According to PBEsol, (La, P):HfO$_2$, antipolar orthorhombic Pbca, La/(all cations) = 9.38%, P/(all cations) = 9.38% (zero external stress, random alloy modelled by one Hf$_{26}$La$_3$P$_3$O$_{64}$ SQS) (remark: not checked against measurements) has an energy above the monoclinic phase of 70.7 meV per formula unit.